First-principles data

We ran r²SCAN on W2TiVO8 (Pmmm, No. 47) (+5.4% shear strain between [010] and [001]) (remark: doubtful) and found that its shear stress is 2.938 GPa.
When Ru2CuAl6 (C2/m, No. 12) (+4.5% shear strain between [010] and [100]) is calculated with GGA-PBEsol (remark: doubtful), the shear stress is 5.967 GPa.
We ran optB88-vdW on Ag5Cu2Al5 (P3m1, No. 156) (+3% shear strain between [1-100] and [11-20]) and found that its shear stress is 0.316 GPa.
When Rb3CuO2 (R-3c) (+1.5% shear strain between [0001] and [11-20]) is calculated with GGA-PBE (remark: doubtful), the shear stress is 0.140 GPa.
When Ta2WMoAl12 (Pmmm) (+4.5% shear strain between [001] and [010]) is calculated with EAM (force field), the shear stress is 1.628 GPa.
We ran rigid-ion Morse (force field) on ordered MgGe0.5Si0.5O3 (Cc, No. 9) (+4.5% shear strain between [100] and [010]) and found that its shear stress is 1.175 GPa.
When cubic BaTiO3 (Pm-3m, No. 221) (+0.75% shear strain between [110] and [001]) is calculated with GGA-PBE, the shear stress is 0.893 GPa.
We ran GFN1-xTB (tight binding) on ordered AgCl0.25I0.75 (P3m1, No. 156) (+4.5% shear strain between [1-100] and [0001]) and found that its shear stress is -0.027 GPa.
We ran GGA-PBEsol on cubic Sr2NiMoO6 (+1.5% shear strain between [001] and [110]) and found that its shear stress is 1.168 GPa.
We ran GGA-PBEsol on Rh2Co4CuAl7 (Amm2, No. 38) (+5.4% shear strain between [100] and [010]) (remark: doubtful) and found that its shear stress is 7.288 GPa.
We ran GGA-PBE on CuCo3 (P-6m2, No. 187) (+3.38% shear strain between [1-100] and [0001]) (remark: doubtful) and found that its shear stress is 2.199 GPa.
When hcp Al (+4.5% shear strain between [1-100] and [11-20]) is calculated with GGA-PBE, the shear stress is 1.775 GPa.
When CuCo2Ni (Pmm2, No. 25) (+1.12% shear strain between [100] and [001]) is calculated with GGA-PBE (remark: doubtful), the shear stress is 0.788 GPa.